Computed values

Crystal  Space group  System  Functional  Remark  Result
amorphous InGaZnO4 of low density (5.53 g/cm³)  -  In atom (neighbours O at 2.00, 2.08, 2.14, 2.15 and 2.65 Å; nearest metal In at 3.11 Å; 4.82 Å from the defect) at an O vacancy (charge +1; the missing O was bonded to 2 Ga and 3 Zn; nearest metals Ga at 1.6 Å, Zn at 2.3 Å, Zn at 2.4 Å, Ga at 2.4 Å and Zn at 2.4 Å)  LAK on r²SCAN geometries  not checked against measurements; a learned potential made the glass; the isotropic part lacks core polarization; this form is never the stable one in HSE06  A_iso(¹¹⁵In) 51.6 MHz; principal value of A(¹¹⁵In) with the smallest magnitude 50.5 MHz; second-strongest principal hyperfine coupling to the indium-115 nucleus 50.6 MHz; strongest principal hyperfine coupling to the indium-115 nucleus 53.6 MHz
dissociation of Al(CH3CH(CH2)CH3)F2* into Al(CH3CH(CH2)CH3)F* and F* on Al-terminated Al3Ta(110)  -  -  harmonic transition-state theory on r²SCAN+rVV10//rev-vdW-DF2  the same calculation in rev-vdW-DF2 missed its lab check on barriers  log10 of the rate constant of the forward reaction in s⁻¹ at 200 °C 4.0; log10 of the rate constant of the forward reaction in s⁻¹ at 300 °C 5.6; log10 of the rate constant of the forward reaction in s⁻¹ at 400 °C 6.8; log10 of the reverse rate coefficient in s⁻¹ per surface site at 300 °C, for unit coverages of the reacting species 12.3; log10 of the probability of reaction per surface impingement from the gas at 300 °C 0.0
Ba2Pd5Ge4  Cmce, No. 64  r2SCAN structure, axes c < a < b  LAK  -  average Fermi velocity 4.28 ×10⁵ m/s
Y-substituted wurtzite GaN (4.17% cation-site substitution)  -  stress-free, one quasi-random Ga46Y2N48 cell  r²SCAN+rVV10  -  ECN(Ga) 4.0; mean Ga bond length 1.948 Å; ECN(Y) 4.0; mean Y bond length 2.190 Å; ECN(N) 3.9; mean N bond length 1.952 Å